[PET-OMAD-S (machine-learned potential)] RbKSrCr2O8 (R3m) (remark: doubtful: the cell and its end members may not have kept one structure): mixing energy relative to K2SrCr2O8 and Rb2SrCr2O8 in the R-3m structure = 2.367 meV/atom